## amorphous Ru72B28 with one added B atom, atom relaxed after insertion at the largest voids, unweighted mean over sites
DFT (r2SCAN) results
remark: not checked against measurements; a learned potential made the glass
insertion energy relative to bulk B: -0.70 eV
E_sol at the TS of the minimum-barrier hop (vs. bulk B): 0.34 eV

## reaction RuCp2* → Ru(Cp)* + (Cp)* on Al-terminated RuAl(100) precovered with 22.3 Ru per nm², surface cell area 1.61 nm²
RPBE//rev-vdW-DF2 results
remark: an adsorbate's ring lies on the surface, and has nearly left its metal; it may split as it lands; the program warned about an electronic state; the search may have missed a lower arrangement of the layer
forward barrier E_a,fwd, referenced to the adsorbed reactant: 0.04 eV